Simulation summary

With DD-PBE0 on HSE06 geometries, we obtain for substitutional Al on the Sn site adjacent to an O vacancy defect (Al_Sn–Vac_O) in tetragonal rutile SnO2 (charge +2, spin 1/2, about Cs symmetry, nucleus: Sn with 6 O at 2.04 to 2.13 Å, 4.61 Å from the atom with the most spin, mean of 2 alike) a Voronoi atomic spin population ρ of 0.000 electrons. Calculations on Y at an interstitial site (Y_i) in Si (charge 0, spin 3/2, about Td symmetry, nucleus: Si with 4 Si at 2.30 to 2.35 Å, 4.86 Å from the atom with the most spin, mean of 4 alike) with PBEsol on HSE06 geometries (remark: the ground state is unsure; probably depends on the cell's size) yield a Voronoi atomic spin population ρ of 0.017 electrons. With DD-PBE0 on HSE06 geometries, we obtain for N at an interstitial site (N_i) in 3C-SiC [F-43m, No. 216] (3C polytype, charge 0, spin 1/2, about C2v symmetry, nucleus: Si with 4 C at 1.85 to 1.89 Å, 4.41 Å from the atom with the most spin, mean of 4 alike) a Voronoi atomic spin population ρ of 0.006 electrons. Calculations on substitutional Cr on the Si site (Cr_Si) in beta-Si3N4 (charge +1, spin 1/2, about Cs symmetry, nucleus: Si with 4 N at 1.72 to 1.76 Å, 3.04 Å from the atom with the most spin, mean of 3 alike) with DD-PBE0 on HSE06 geometries yield a Voronoi atomic spin population ρ of 0.006 electrons. With DD-PBE0 on HSE06 geometries, we obtain for a vacancy of Si in Si2N2O [Cmc21] (charge -1, spin 1/2, about C1 symmetry, nucleus: Si with 2 O at 1.66 to 1.81 Å and 3 N at 1.81 to 2.01 Å, part of the defect, 3.55 Å from the atom with the most spin) (remark: this charge is never the stable one) a Voronoi atomic spin population ρ of 0.000 electrons. With r²SCAN on HSE06 geometries, we obtain for substitutional B on the Si site adjacent to substitutional P on the Si site (B_Si–P_Si) in quartz (SiO2) [P3221, No. 154] (charge -1, spin 1/2, about C1 symmetry, nucleus: P with 4 O at 1.60 to 1.75 Å, part of the defect and with the most spin) (remark: this charge is never the stable one) a Voronoi atomic spin population ρ of 0.510 electrons. With hybrid DFT (HSE06), we obtain for interstitial Ti in monoclinic HfO2 [P21/c] (charge +3, spin 1/2, about C1 symmetry, nucleus: Hf with 7 O at 2.00 to 2.29 Å, 3.17 Å from the atom with the most spin) a Voronoi atomic spin population ρ of 0.005 electrons and a d-orbital spin population in the atom's PAW sphere of 0.004 electrons. With PBEsol on HSE06 geometries, we obtain for H at an interstitial site (H_i) in cubic Y2O3 [Ia-3, No. 206] (charge 0, spin 1/2, about C3 symmetry, nucleus: Y with 6 O at 2.26 to 2.33 Å and 1 H at 2.44 Å, 2.44 Å from the atom with the most spin, mean of 4 alike) (remark: this charge is never the stable one) a Voronoi atomic spin population ρ of 0.000 electrons. Calculations on substitutional Cl on the O site adjacent to an Al vacancy defect (Cl_O–Vac_Al) in α-Al2O3 [R-3c, No. 167] (charge +1, spin 1/2, about C1 symmetry, nucleus: Al with 6 O at 1.80 to 1.98 Å, 1.92 Å from the atom with the most spin) with DD-PBE0 on HSE06 geometries (remark: the ground state is unsure) yield a Voronoi atomic spin population ρ of -0.004 electrons. With PBEsol on HSE06 geometries, we obtain for a vacancy of As in zinc-blende GaAs [F-43m] (charge +2, spin 1/2, about C3v symmetry, nucleus: As with 4 Ga at 2.45 to 2.46 Å, 6.03 Å from the atom with the most spin, mean of 6 alike) (remark: this charge is never the stable one) a Voronoi atomic spin population ρ of 0.004 electrons. Calculations on a Ge vacancy defect adjacent to F at an interstitial site (Vac_Ge–F_i) in zinc-blende Si0.5Ge0.5 [F-43m, No. 216] (an ordered alloy, charge -1, spin 1, about Cs symmetry, nucleus: Ge with 3 Si at 2.39 to 2.42 Å, with the most spin, mean of 3 alike) with hybrid DFT (HSE06) yield a Voronoi atomic spin population ρ of 0.323 electrons, a net s-electron spin within the atom's projector augmented-wave sphere of 0.065 electrons and a PAW-sphere p spin population of the atom of 0.140 electrons.